MnTaGaC (space group P-3m1) was studied in DFT-PBEsol, where its bulk modulus equals 192 GPa.
CaLa$_{2}$TiO$_{6}$ (space group C2/m) was studied in DFT-PBEsol, where its shear modulus (Hill average) equals 51.05 GPa, its Young's modulus (Hill average) equals 136.7 GPa, its Poisson's ratio (Hill average) equals 0.339, its longitudinal speed of sound in a polycrystal equals 6.037 km/s and its transverse speed of sound in a polycrystal equals 2.981 km/s.
W$_{2}$Se$_{3}$Te (space group P3m1) ((0001)-plane biaxial strain: +3%) was studied in M06-SX, where its computed band gap equals 0.79 eV.
BaAg2TiF8 (space group P2/m) (+1.5% biaxial strain in the (100) plane) was studied in DFT-PBEsol, where its volume equals 15.9 Å³/atom.